Calculated properties

Formula, Space group, System, Functional, Cell volume per atom [Å3/atom]
GePdS3, C2/m, -, r²SCAN+rVV10, 21.4
Sb2Se5Si2Te, P1, under 3 GPa pressure, r²SCAN+D3(BJ), 25.1
As2Ni2Ti, P-3m1, -, vdW-DF3-opt2, 15.1
Cu2HgSnTe4, I-42m, +0.75% biaxial strain parallel to (001), r²SCAN0, 30.1
LaIr2B2N, I4/mmm, -0.8% uniaxial strain along [001], SCAN+rVV10, 12.5
AgAl7, Pmmm, -, PET-OMAD-S (machine-learned potential), 16.2
MgZn2O3, I-4m2, at 6 GPa, rigid-ion Morse (force field), 11.4
BaBiIn3, Fmm2, -, DFT-r2SCAN, 33.1
ZnCdSn2Sb4, I-4, -, PET-OMat-S (machine-learned potential), 34.5
AlCdSbSe, R3m, -, DFT-r2SCAN, 29.0
Mg3O4Zn, P3m1, +1% uniaxial strain parallel to [0001], rigid-ion Morse (force field), 12.0
Pb4SeTe3, P4/mmm, -3% biaxial strain parallel to (110), r²SCAN+rVV10, 31.1
CrNZr2, R-3m, -, DFT-HSE06, 17.0
AuAg2Zn, I4/mmm, -, PET-OMAD-S (machine-learned potential), 16.0
Au4H4SSe3, Cm, -, rVV10, 20.7
AgCu4Li5, Cmmm, -2.25% uniaxial strain parallel to [100], DFT-r2SCAN, 13.6
MgZrAuPd, F-43m, -, r²SCAN+SOC, 18.0
CdCsF6Sc, P312, -, DFT-PBEsol, 20.2
NiPt4, I4/m, -, DFT-PBEsol, 14.2
lithium tetrathioantimonate (Li3SbS4), P-43m, -, MACE-MPA-0 (machine-learned potential), 22.4
inverse perovskite OSnSr3, -, -, r²SCAN+rVV10, 27.0
Sr3ZnN2O, P4/mmm, -, revTPSS, 18.5
MgNbCu4, F-43m, -, optPBE-vdW, 14.2
Cd2S2SeZn, P1, -, DFT-PBEsol, 21.0